DFT results

CH2CH2OH* on PhEt-covered Mo(110) (1.7 PhEt nm⁻²), 1.75 nm² cell, PhEt: ethylbenzene by rev-vdW-DF2 (remark: the search may have missed a lower arrangement of the layer) => shortest interfacial C–Mo bond, adsorbate C to surface Mo 2.35 Å, shortest interfacial H–Mo bond, adsorbate H to surface Mo 2.15 Å, shortest interfacial O–Mo bond, adsorbate O to surface Mo 2.25 Å, largest C-H bond length inside the adsorbate 1.13 Å, length of the C–C bond in the adsorbed state 1.51 Å, internal C-O bond length of the adsorbate 1.48 Å